Task: estimate the PBEsol result for the band of the antisymmetric deformation of CH3 bonded to C (2 modes per cell) at the reacting site after the step O-H* + Hf(MeCp)2Me(OMe) → O-Hf(MeCp)Me(OMe)* + MeCpH on α-cristobalite SiO2(101) surface with 4.9 single silanol groups per nm² (1.6 nm² supercell) (remark: not checked against measurements; the product may have lower forms).
Answer: infrared intensity per cell for polarization perpendicular to the surface 6.1 km/mol

Task: estimate the binary-encounter-Bethe (BEB) theory on G0W0 levels//ωB97X-D3(BJ) result for gaseous Al(allyl)Me2 (name: (allyl)dimethylaluminium) (remark: not checked against measurements).
Answer: total electron ionization cross section at 10 eV 0.242 Å², total electron ionization cross section at 12 eV 1.06 Å², total electron ionization cross section at 15 eV 3.06 Å², total electron ionization cross section at 20 eV 7.34 Å², total electron ionization cross section at 30 eV 13.2 Å² and total electron ionization cross section at 50 eV 17.5 Å²

Task: estimate the RPBE//rev-vdW-DF2 result for MoO2(acetylacetonate)2 adsorbed on Mo(321) with an O precoverage of 7.8 nm⁻² (1.67 nm² cell, acac: acetylacetonate) (remark: the same calculation in rev-vdW-DF2 missed its lab check on clean surfaces).
Answer: E_ads (negative if bound) -0.83 eV

Task: estimate the HSE06 result for interstitial N near the interface of HfO2/SiO2 on Si(001) (model 2) (0.3 Å into the amorphous SiO2 from interface 3, the second interface of SiO2 with HfO2, bonded to 1 Hf + 1 O + 1 Si at charge 0, bonded to 1 O + 2 Si at charge -1, Fermi level at the VBM of Si, against N2 molecules) (remark: one site in one model; not checked against measurements).
Answer: formation energy of the 0 charge state 3.36 eV

Q: What does r²SCAN give for interfacial Sn at coincident Ru(0001)/3C-SiC(111) (Si-terminated) (1 solute per 0.76 nm², 4:3 surface unit cell match, twist angle 30°, SiC strain 1.4% and 1.4%) (remark: not checked against measurements; an idealized interface, with no sites tried inside the SiC; includes a transfer of charge that parted faces wouldn't have)?
A: The ΔE_seg (free surface) for a solute moving from a bulk Ru substitutional site onto the SiC fracture surface, negative if bound is -2.13 eV.

Q: What does r²SCAN give for an O atom (bonded to 2 Ga and 1 Zn; 2.95 Å from the defect) at an O vacancy holding two H (charge 0; as two H on metals; the missing O was bonded to 3 Ga; nearest metals Ga at 1.8 Å, Ga at 2.1 Å, Ga at 2.2 Å, Ga at 3.1 Å and Zn at 3.4 Å) in non-crystalline Ga-Zn oxide of metal composition Ga:Zn = 5:1 (remark: such values missed their lab check; a learned potential made the glass)?
A: The C_Q(¹⁷O) is 6.13 MHz and the asymmetry ηQ of the quadrupole coupling tensor is 0.44.

Task: estimate the r2SCAN ΔSCF on r2SCAN+rVV10 geometries result for a C atom (bonded to H and 2 C; one of 5 alike) of intact adsorbed benzaldehyde on TiN(111) with a mixed O/OH termination (O:OH = 2:1) filling all sites of the next N layer (surface coverage 1.08 nm⁻²) (remark: not checked against measurements; an idealized termination; a bond of the surface opens).
Answer: core-level C 1s binding-energy shift (relative to C bonded to H and 2 C in gaseous benzaldehyde, a mean over 5 such atoms, after adding the adsorbate-free surface's work function) -2.82 eV, initial-state part of the C 1s shift (relative to C bonded to H and 2 C in gaseous benzaldehyde, a mean over 5 such atoms, after adding the adsorbate-free surface's work function) -1.08 eV and final-state (screening) part of the C 1s shift (relative to C bonded to H and 2 C in gaseous benzaldehyde, a mean over 5 such atoms, after adding the adsorbate-free surface's work function) -1.74 eV

Q: What does r2SCAN on HSE06 geometries give for Ca on Hf's site next to interstitial Li in monoclinic HfO2 in P21/c (charge 0, spin 1/2, about C1 symmetry, nucleus: Hf with 7 O at 2.05 to 2.24 Å, 2.12 Å from the atom with the most spin) (remark: this charge is never the stable one; the isotropic part lacks core polarization)?
A: The isotropic hyperfine coupling constant of ¹⁷⁷Hf is -15.3 MHz and the ¹⁷⁷Hf anisotropic hyperfine parameter b (A∥ = a + 2b) is -0.51 MHz.

Q: What does HSE06 give for a substitutional lanthanum impurity at the zirconium site in zirconium silicate in I41/amd (charge +1, spin 1, about C1 symmetry, nucleus: O with 1 Si at 1.68 Å, 1 Zr at 2.23 Å and 1 La at 2.60 Å, 5.15 Å from the atom with the most spin) (remark: the defect's images may have set the spin's place)?
A: The isotropic hyperfine interaction with the oxygen-17 nucleus is -29.2 MHz, the electron–nuclear dipolar coupling constant T for ¹⁷O (A∥ = A_iso + 2T) is -41.9 MHz, the eQV_zz/h at the ¹⁷O nucleus is -8.76 MHz, the asymmetry of the EFG tensor is 0.82, the site spin magnetisation (Voronoi-cell integration) is 0.527 electrons and the site-projected net spin of s character (PAW sphere) is 0.011 electrons.

Task: estimate the PBEsol result for Al,H-codoped polar orthorhombic ZrO2 (Pca2₁) with Al on 3.12% of cation sites and H on 1.56% of anion sites (stress-free, one SQS (Zr31AlO63H), homogeneous switching, polar layers become spacers and spacers become polar) (remark: the same calculation in r2SCAN+rVV10 missed its lab check; real films switch at far lower fields).
Answer: intrinsic coercive field from max. dE/dP along the path, forward switching 10.1 MV/cm and intrinsic coercive field for backward switching, from the steepest slope of the energy path 7.8 MV/cm

Q: What does r2SCAN+rVV10 give for a gain peak (mostly the bend of NH bonded to Ga and Si) in the infrared difference spectrum (after less before, reacting groups only, field normal to the surface, 20 cm-1 line width) of the step N-H* + SiMe3(NMe2) → N-SiMe3* + HNMe2 on GaN(10-10) passivated with one NH2 group on every outermost Ga and one H atom on every outermost N (1.0 nm² supercell) (remark: the product may have lower forms)?
A: The harmonic frequency is 1179 cm-1.

Q: What does HSE06 give for Cl on O's site in monoclinic ZrO2 in P21/c (on the O site with 3 Zr neighbours at a mean 2.09 Å, net spin 1 μB at charge +2 and 0 μB at charge +1) (remark: one charge is never the lowest (negative U); the host itself traps this carrier about as well)?
A: The (2+/1+) double donor level above the valence band is 0.42 eV and the (2+/1+) double donor level below the conduction band is 4.87 eV.